With DFT-r2SCAN, we obtain for orthorhombic zinc tantalate a bulk modulus of 182 GPa.

Calculations on HgCaF4 [No. 141] with r2SCAN+rVV10 yield a bulk modulus of 101 GPa.

With r2SCAN+rVV10, we obtain for TlBaBiSnTe5 [Cmc21] a bulk modulus of 27 GPa.

Calculations on BaNaBO3 [No. 12] with DFT-r2SCAN yield a bulk modulus of 73 GPa.